Computed values

crystal  case  theory  remark  binding energy (positive if bound) relative to interstitial F 4.8 Å into the amorphous SiO2, Fermi level at the VBM of amorphous HfO2 [eV]
oxygen vacancy with incorporated fluorine near the interface between amorphous HfO2 and the amorphous SiO2 beneath it  0.3 Å into the a-HfO2 from interface 1  HSE06  one site in one model; a lower structure may be missing; not checked against measurements  3.50